Calculated properties

| Compound | Symmetry | Case | Method | Remark | Net spin moment of the cell [μB] | Largest spin moment on one atom [μB] |
|---|---|---|---|---|---|---|
| KFeCr2O8 | C2/m, No. 12 | neutral native chromium interstitial, simulation box of 36 atoms | DFT-r2SCAN | not the ground state | 17 | 3.841 |
| Cu2HgI4 (copper(I) tetraiodomercurate(II)) | P-42m, No. 111 | indium substituting for mercury, 1 out of 4 | EV93 | - | 0.926 | 0.230 |